Simulation summary

## KLaTi2O6 (space group #121)
DFT-PBEsol results
remark: without LO-TO splitting
highest phonon wavenumber at q = 0 (without LO–TO splitting): 799 cm-1